DFT results

r²SCAN+rVV10 predicts that Mo(110), with half a layer of O in threefold hollows (2×1), after adsorbing 21.5 F per nm² (1.12 nm² cell) (remark: a rebuilt layer, which a real surface needn't reach; from a provisional projection) has a mean ICOHP of the intact back bonds to Mo, O before the modification (surface Mo bonded to 1 F of the added atoms) of -2.37 eV and a mean ICOHP of the intact back bonds to Mo, O after the modification (surface Mo bonded to 1 F of the added atoms) of -2.29 eV.